Computed values

With GGA-PBEsol, we obtain for a (110) slab of YAu2In (roughly 7 Å in thickness, outermost Au sites occupied by Ag) a nearest-neighbor distance averaged over all atoms of 2.919 Å, a distance between the outermost atomic planes of 5.073 Å and a substituent–host nearest-neighbor distance in the film of 2.908 Å.
With rev-vdW-DF2, we obtain for a Pb dopant on a Sc site in CsScS2 in R-3m (substituted fraction x = 1/7) (remark: doubtful: the moment doesn't fit the electron count, so bands are partly filled on this k-mesh) a total magnetization of the cell of 0.570 μ_B and a largest atomic spin magnetic moment of 0.081 μ_B.
Calculations on an In dopant on a Sn site in thallium tin trichloride (TlSnCl3) in P-1 (substituted fraction x = 1/6) with HSE (remark: doubtful) yield a theoretical largest energy gap near the Fermi level of 1.165 eV.
Calculations on the (100) surface plane of ordered Hf0.8Ti0.2N in I4/m (10.6-Å-thick slab) with MS1 yield a density of states within about 0.2 eV of the Fermi energy of 0.378 states/eV per atom.